formula	method	remark	result
amorphous Ge18Se48Te34	r²SCAN with HSE06's shift	a learned potential made the glass; this method failed a lab check: Tauc gap, between like materials	theoretical E_Tauc 1.14 eV
Hf₀.₄Ta₀.₂₉Si₀.₁₆Zr₀.₁₅O₂.₁₄₅ glass	r²SCAN with HSE06's shift	a learned potential made the glass	theoretical E_Tauc 4.95 eV; index of refraction at 633 nm 2.028
a-Ge27Sb15Te29Se29 (at.%)	r²SCAN with HSE06's shift	a learned potential made the glass; this method failed a lab check: Tauc gap, between like materials	theoretical E_Tauc 0.924 eV
a-(SiO2)0.667(B2O3)0.293(P2O5)0.04	r²SCAN with HSE06's shift	a learned potential made the glass	theoretical E_Tauc 8.03 eV; index of refraction at 633 nm 1.464
a-Si0.57Al0.27Y0.16O0.63N0.77	r²SCAN with HSE06's shift	a learned potential made the glass	theoretical E_Tauc 4.65 eV; index of refraction at 633 nm 1.918
a-(ZrO2)0.521(TiO2)0.438(La2O3)0.042	r²SCAN with HSE06's shift	a learned potential made the glass	theoretical E_Tauc 4.32 eV; index of refraction at 633 nm 2.262
a-(Al2O3)0.105(TeO2)0.895	r²SCAN with HSE06's shift	a learned potential made the glass	theoretical E_Tauc 3.61 eV; index of refraction at 633 nm 2.080
a-(Ta2O5)0.68(La2O3)0.32	r²SCAN with HSE06's shift	a learned potential made the glass	theoretical E_Tauc 4.91 eV; index of refraction at 633 nm 2.056
a-(SiO2)0.788(B2O3)0.109(P2O5)0.103	r²SCAN with HSE06's shift	a learned potential made the glass	theoretical E_Tauc 7.83 eV; index of refraction at 633 nm 1.469
a-(SiO2)0.83(GeO2)0.17	r²SCAN with HSE06's shift	a learned potential made the glass	theoretical E_Tauc 6.47 eV; index of refraction at 633 nm 1.506
a-Ge35Te39Se26 (at.%)	r²SCAN with HSE06's shift	a learned potential made the glass; this method failed a lab check: Tauc gap, between like materials	theoretical E_Tauc 0.782 eV
SiO₂-TiO₂ glass (molar ratio 92:8)	r²SCAN with HSE06's shift	a learned potential made the glass	theoretical E_Tauc 5.07 eV; index of refraction at 633 nm 1.511